compound & system & functional & remark & electronic spin-state splitting E$_{quartet}$ − E$_{doublet}$ [eV] \\
\hline
gaseous Fe(C6H6)(C4H6)⁻ & doublet, anion of: (benzene)(butadiene)iron & PBE0-D3(BJ)//ωB97X-D3(BJ) & the ion is at best metastable & 0.16 \\